Calculated properties

formula; theory; remark; log10 of the forward rate constant in s⁻¹ (200 °C); log10 of the forward rate constant in s⁻¹ (300 °C); log10 of the forward rate constant in s⁻¹ (400 °C)
the reaction RhCp(CO)* → Rh(CO)* + (Cp)* on Rh(211); harmonic transition-state theory on optB88-vdW//rev-vdW-DF2; "the same calculation in rev-vdW-DF2 missed its lab check on barriers; an adsorbate's ring lies on the surface, and has nearly left its metal; the saddle has no imaginary mode on a rigid slab"; 9.5; 10.1; 10.5